At the DFT (r2SCAN) level, Co5Ir (C2/m, monoclinic) shows a DOS at EF of 0.72 per eV per atom. According to DFT (r2SCAN), La2AgGa7 (P4mm, tetragonal) has a DOS at EF of 0.26 per eV per atom.